formula; space group; case; method; result
tellurium(VI) oxide; C2/m, #12; hole-type charge carriers; HSE06+SOC; "Seebeck coefficient at room temperature and a carrier concentration of 1e+18 cm⁻³ 743 uV/K; Seebeck coefficient at room temperature and a carrier concentration of 1e+19 cm⁻³ 544 uV/K; Seebeck coefficient at room temperature and a carrier concentration of 1e+20 cm⁻³ 349 uV/K; Seebeck coefficient at room temperature and a carrier concentration of 1e+21 cm⁻³ 173 uV/K"
hexagonal gallium sesquisulfide; P61, #169; electrons as charge carriers; HSE06+SOC; "Seebeck coefficient at room temperature and a carrier concentration of 1e+18 cm⁻³ -331 uV/K; Seebeck coefficient at room temperature and a carrier concentration of 1e+19 cm⁻³ -150 uV/K"
RbLu(SO4)2; P2/c, #13; electrons as charge carriers; r²SCAN+SOC; Seebeck coefficient at room temperature and a carrier concentration of 1e+21 cm⁻³ -31 uV/K
Ba2AlTe4; P21/m, #11; hole-type charge carriers; HSE06+SOC; Seebeck coefficient at room temperature and a carrier concentration of 1e+21 cm⁻³ 3 uV/K